Computed values

Si2GeC (Cm, monoclinic), +2% uniaxial strain along [010], other dimensions held by PBEsol → mean NN distance 2.048 Å, minimum first-shell distance around C 1.903 Å, longest C–X distance (X = first-shell neighbor) 2.059 Å
MgSiO3 (R32) by HSE06@PBE → calculated bandgap 6.79 eV; vs experimental value: MgSiO3 (enstatite, Pbca): band gap = 8.8 eV (300 K, normal-incidence specular reflectance)
SrMn2BiO6 (I4mm, tetragonal), -1.2% uniaxial strain along [100] by PBEsol → magnetic moment 0.70 μB per atom
In4SeS3 (Pm, monoclinic) by GW (G0W0@PBE) → calculated E_g^dir 2.024 eV
CsF (P6_3/mmc, hexagonal) by PET-OMat-S+D3(BJ) (machine-learned potential) → Voigt–Reuss–Hill shear modulus 3.35 GPa, polycrystalline Young's modulus (Hill) 9.46 GPa, energy relative to the rock-salt phase 46.84 meV atom⁻¹, polycrystalline Poisson's ratio ν (Hill average) 0.411; vs experimental value: CsF (NaCl structure, Fm-3m): shear modulus = 9.61 GPa (polycrystal, 298 K, Voigt-Reuss-Hill average of single-crystal constants, from single-crystal elastic constants), Young's modulus = 25.41 GPa (polycrystal, 298 K, Voigt-Reuss-Hill average of single-crystal constants, from single-crystal elastic constants), Poisson's ratio = 0.323 (polycrystal, 298 K, Voigt-Reuss-Hill average of single-crystal constants, from single-crystal elastic constants)
K2TaNbO6 (P4/mmm, tetragonal) by r2SCAN → calculated E_g^dir 2.403 eV
BiSbSe2Te, freestanding sheet, +0.75% biaxial strain in its plane by PBEsol (remark: without LO-TO splitting) → highest-frequency Γ mode without LO–TO splitting 185 cm⁻¹
GeTiO3 (Amm2, orthorhombic) by PBEsol → lowest optical-branch frequency at the BZ center (negative for an imaginary mode) -175.3 cm⁻¹, direction-averaged optical dielectric constant 6.840, n_avg (long-wavelength limit, mean over directions) 2.615